We ran PBE on tantalum incorporated on the titanium sublattice (site 1 of 2) in MgCdTi2O6 (R3) (1 of 8 replaced) and found that its M_tot per cell is 1 Bohr magnetons and its largest local magnetic moment (spin contribution) is 0.134 Bohr magnetons.
When neutral sulfur on the molybdenum site in NbMoS4 (P-3m1) (supercell size: 36 atoms, reference: pure elements) is calculated with PBE+D3(BJ), the formation energy E_f is 5.90 eV.